Computed values

WMo2Pt2 (space group I4mm), cell parameters taken from WMo2Co2 by r2SCAN -> DOS within ~0.2 eV of EF 0.499 states/eV per atom
Ru3Co2Rh3 (space group Pmm2), P = 2.5 GPa by PBEsol -> DOS within ~0.2 eV of EF 1.230 states/eV per atom, spin polarization P close to the Fermi level 3.10 %, largest on-site spin moment 1.203 Bohr magnetons
LuScSi (space group I4/mmm), -3% biaxial strain in the (001) plane by HSE06 -> DOS within ~0.2 eV of EF 0.654 states/eV per atom
RhPt2AlGa (space group Cmmm) by r2SCAN -> DOS within ~0.2 eV of EF 0.228 states/eV per atom
Mg2ZrCu (space group P4/mmm) by LAK -> DOS within ~0.2 eV of EF 0.702 states/eV per atom, average vF 5.075 10⁵ m/s
Pt2Cu3Au3 (space group P2/m) by SCAN -> DOS within ~0.2 eV of EF 0.378 states/eV per atom
Nb8V (space group I4/mmm), -1.6% strain applied along the [001] axis by PBEsol -> DOS within ~0.2 eV of EF 1.450 states/eV per atom, energy difference ΔE with respect to the unstrained lattice 2.493 meV per atom, σ (uniaxial, tension positive) -2.824 GPa
Ti4PbSiN2 (space group P-6m2) by r2SCAN -> DOS within ~0.2 eV of EF 0.647 states/eV per atom, polycrystalline shear modulus in the Voigt-Reuss-Hill approximation 80.67 GPa, E_Hill 206.8 GPa, elastic stiffness coefficient c11 245.8 GPa, elastic stiffness coefficient c12 103.9 GPa, elastic stiffness coefficient c13 112.3 GPa
Sr2In (space group P-62m) by LDA (VWN) (remark: doubtful) -> DOS within ~0.2 eV of EF 0.985 states/eV per atom
A15 Nb3Ge, -0.5% biaxial strain parallel to (111) by WC (remark: doubtful: the cells may differ in a second way, such as a distortion that only some of them made, so their differences needn't come from the stated change) -> DOS within ~0.2 eV of EF 1.345 states/eV per atom
Heusler Co2FeIn (space group Fm-3m) by HSE06 -> DOS within ~0.2 eV of EF 0.475 states/eV per atom, spin polarization P close to the Fermi level -53.09 %, polycrystalline shear modulus in the Voigt-Reuss-Hill approximation 68.81 GPa, E_Hill 170.8 GPa, elastic stiffness coefficient c11 170.9 GPa, elastic stiffness coefficient c12 79.19 GPa
Sc2Zr3N4 (space group P-3m1) by HSE06 (remark: doubtful) -> DOS within ~0.2 eV of EF 0.309 states/eV per atom